First-principles data

According to TPSS, hexagonal W3Mo5N8 (P-6m2) (pressure: 20 GPa) has a DOS within ~0.4 eV of EF of 0.357 states/eV per atom.

According to GGA-PBEsol, a freestanding sheet of W3S5Te has a reciprocal of the direction-averaged inverse hole effective mass of 0.466 mₑ.

At the PW91 level, trigonal Ga2AlP3 (P3m1) shows a volume of 21 Å^3/atom.

At the PET-OMAD-S (machine-learned potential) level, famatinite-type Cu3SbSe4 (biaxial ε∥ = +1%, (001) plane) shows a total energy per atom referenced to zero strain of 0.748 meV per atom and a ⟨σ∥⟩ (tension positive) of 0.544 GPa.

At the r²SCAN level, a freestanding sheet of InSbTe3 (in-plane strain: -3%, biaxial) shows an ionization potential (IP) of 5.0 eV.

According to GGA-PBEsol, trigonal InGa2Bi3 (P3m1) (biaxial ε∥ = +1.6%, (0001) plane) has a DOS within ~0.2 eV of EF of 0.129 states/eV per atom, a total energy per atom referenced to zero strain of 3.692 meV per atom and a ⟨σ∥⟩ (tension positive) of 1.105 GPa.

According to GGA-PBE, orthorhombic WHfO4 (Pmn2_1) (in the unit cell of WTiO4) has an average nearest-neighbour interatomic distance of 1.972 Å and an average distance from the Hf site to its 6 nearest neighbors of 2.025 Å.

At the LDA level, rhombohedral Mo3TaCo12 (R-3m) shows a volumetric mass density of 11.15 g/cm^3, an average nearest-neighbour interatomic distance of 2.472 Å, a lattice constant a of 4.985 Å and an average distance from the Mo site to its 12 nearest neighbors of 2.487 Å.

According to LDA, tetragonal CuZnBiS4 (I-4) (pressure: 0.5 GPa) has a volume of 20 Å^3/atom.

According to r²SCAN+D3(BJ), trigonal In2GaSeS3 (P3m1) has a DOS within ~0.2 eV of EF of 0.425 states/eV per atom.

According to rev-vdW-DF2, orthorhombic InB5P6 (Amm2) has a DOS within ~0.4 eV of EF of 0.090 states/eV per atom.

According to r²SCAN, Li2Fe2F7 (Imm2) has a largest atomic spin magnetic moment of 4.160 Bohr magnetons.